Computed values

[ωB97M-V/SMD//B3LYP-D4] the aqueous reaction H3PO4 + Sn(OH)2(CH3)(OSn(OH)2(CH3)) → Sn(OH)3(CH3) + Sn(OH)2(CH3)(OP(O)(OH)2), undissociated molecules at 1 mol/L in pure water, no explicit solvent (remark: checked against only a few measurements): ΔrG(25 °C) = -28.2 kJ mol⁻¹, Eel(products) − Eel(reactants) = -21.7 kJ mol⁻¹
[HSE06 on r²SCAN geometries] amorphous ternary oxide containing indium and zinc in a mole ratio of 1 to 5, In atom (neighbours O at 2.11, 2.12 and 2.18 Å; nearest metal Zn at 2.85 Å; 1.72 Å from the defect) with the most spin in its sphere at an O vacancy holding one H (charge 0; as H on metal; the missing O was bonded to 1 In and 2 Zn; nearest metals In at 1.7 Å, Zn at 2.2 Å, Zn at 2.5 Å, Zn at 2.6 Å and Zn at 3.1 Å) (remark: not checked against measurements; a learned potential made the glass; this method's Ga and In couplings were 30 to 70% too small in two measured radicals; the isotropic part lacks core polarization; this form is never the stable one in HSE06): isotropic part of the ¹¹⁵In hyperfine tensor = 4652 MHz, ¹¹⁵In hyperfine interaction along the principal axis of weakest coupling = 4540 MHz, ¹¹⁵In hyperfine interaction along the principal axis of second-strongest coupling = 4543 MHz, principal value of A(¹¹⁵In) with the largest magnitude = 4872 MHz
[r²SCAN+rVV10] SiMe3(NMe2) adsorbed on a free monolayer of MoS2, coverage 0.72 per nm², intact: net charge of the adsorbed species by Bader partitioning = 0.01 e, ΔE_vac on adsorption = -0.21 eV
[DD-r²SCAN] zinc blende ZnS (F-43m), S-site vacancy, minimum-energy configuration at every charge state (remark: not checked against measurements): V_rel (q = 0) = -18.9 Å^3, rate of change of formation energy with (001) in-plane biaxial tensile strain at charge 0 = 76 meV/%, minimum ∂E_form/∂ε over orientations, uniaxial tension along [110] with lateral relaxation, charge state 0 = 18 meV/%, highest slope of formation energy vs. tensile strain among defect orientations, uniaxial stress along [110], charge 0 = 60 meV/%
[ωB97X-D3(BJ)] gaseous TiCl(NH2)2⁻, triplet, anion of: diamidochlorotitanium (remark: a ground state's spin is unsure): zero-point energy EZP = 1.306 eV, harmonic wavenumber of the lowest-frequency vibration = 70 cm^-1, highest harmonic vibrational frequency = 3646 cm^-1
[r²SCAN + spin-orbit coupling] orthorhombic BaSi (Cmcm), structure optimized with r2SCAN, axes chosen so that b > a > c: mean Fermi velocity vF = 4.41 ×10⁵ m/s
[transition-state theory on optB88-vdW//r²SCAN+rVV10] NH2/NH-terminated amorphous Si3N4 (4.3 NH2/nm², 4.3 NH/nm²), reaction N-H* + Ru(EtCp)(dmpd) → N-Ru(EtCp)* + Hdmpd (Ru(EtCp)(dmpd) = (2,4-dimethylpentadienyl)(ethylcyclopentadienyl)ruthenium) at a full inhibitor layer of acetylacetone (enol) (bound by Hacac + NH2* → C5H7O2* + NH3; 3.4 per nm²), less one molecule per cell,, supercell area 1.16 nm², p_gas = 10 Pa (remark: not checked against measurements; a higher saddle may lie on the way; crowded by its periodic images; from a constrained structure, not a true saddle; its edge-sharing tetrahedra may be unusually reactive; one patch of a glass that a learned potential made; the constraint may raise the top; the slab has a lower form; with estimated vibrations): Arrhenius activation energy Ea with the adsorbed state as initial state, T = 250 °C = 2.80 eV, base-10 logarithm of the unimolecular rate constant from the adsorbed state in s⁻¹ at 250 °C = -12.7
[transition-state theory on r²SCAN+rVV10] Si0.5Ge0.5(100)-2×1 capped with one F per dimer atom, etch step F2(g) → F (on a further Si) + F (on its neighbour Si and a further Ge), with the surface's Si-Ge parted (the first reaction of F2 near the Si-Ge dimer bond of (*Ge)(*GeF)(*Si)SiF), four-coordinate silicon site, initial bond distances 1.59 Å to fluorine, 2.36 Å to silicon, 2.39 and 2.47 Å to germanium, 1.22 nm² cell (remark: this method missed its lab check on barriers; another bond may react more easily; one random arrangement of the alloy): log10 of the reaction rate per free site (s⁻¹) from the gas at 1 Torr and 250 °C = 4.3, log10 of the reaction rate per free site (s⁻¹) from the gas at 1 Torr and 600 °C = 3.9, log10 of the first-order rate constant in s⁻¹ for reaction of the adsorbed reactant at 25 °C = 11.7, log10 of the first-order rate constant in s⁻¹ for reaction of the adsorbed reactant at 250 °C = 12.1
[HSE06 on r²SCAN geometries] amorphous indium gallium zinc oxide with an atomic ratio of In:Ga:Zn = 2:3:1, Ga atom (bonded to 4 O at 1.81 to 1.90 Å) (the lower in coupling of 2 such), melt-quench model no. 2, without defects (remark: such values missed their lab check; a learned potential made the glass): ⁷¹Ga quadrupolar coupling constant C_Q = 16.2 MHz
[rev-vdW-DF2//r²SCAN+rVV10] bare Ru(0001), RuO4 adsorbed on a full inhibitor layer of 2,2,6,6-tetramethyl-3,5-heptanedione (enol) (bound by Hthd → C11H19O2* + ½ H2; 1.9 per nm²), 1.57 nm² cell (remark: not checked against measurements; the adsorbed precursor is ionized, so this holds only at about one per cell): molecular adsorption energy, E(surface + molecule) − E(surface) − E(molecule) = -0.87 eV
[r2SCAN meta-GGA] amorphous In-Ga-Zn oxide (In:Ga:Zn = 1:3:2), O atom (bonded to 2 Ga and 1 Zn at 1.85 to 2.03 Å), defect-free, quenched sample 7 (remark: such values missed their lab check; a learned potential made the glass; the sign means little, as η is near 1): ¹⁷O NMR quadrupolar coupling parameter C_Q = 4.99 MHz, η (EFG) = 0.91
[rev-vdW-DF2//r²SCAN+rVV10] atomic Cl adsorbed on hydroxylated rutile SnO2(110), with 4.7 terminal OH and 4.7 bridging OH per nm², surface coverage 0.78 /nm² (remark: not checked against measurements; depends on the slab's thickness): adsorbate binding energy Eb (more negative = stronger binding) = -0.73 eV, adsorption energy per half Cl2 molecule consumed, free Cl2 as reference = 0.68 eV